When Ti3Pd7 (#47) is calculated with r2SCAN meta-GGA, the net magnetic moment is 0.00 μB per atom.